Computed values

Crystal	Symmetry	Method	Energy of formation [eV per atom]
Ag6GaSb	P4/mmm	DFT (r2SCAN)	0.04
Ga3Ir2Ba3	Cmcm	DFT (r2SCAN)	-0.51
W2Mo	Fmmm	DFT (r2SCAN)	0.00
AlSc3Na4Te8	R-3m	r²SCAN+rVV10	-1.23
Sc11Rh4	Fm-3m	DFT (r2SCAN)	-0.60
CeLiIBr4	C2/m	r²SCAN+rVV10	-1.60
Cu2MgSr6	Immm	DFT (r2SCAN)	0.01
Rh5Hf	Cmmm	DFT (r2SCAN)	-0.49
Ni7Ca3B2	R-3m	DFT (r2SCAN)	-0.32
Li3CoMn2O6	C2	r²SCAN+U	-2.00
Mn4Ni8Ga3Ge	R-3m	DFT (r2SCAN)	-0.36
EuAgK2Cl6	R-3m	r²SCAN+rVV10	-1.97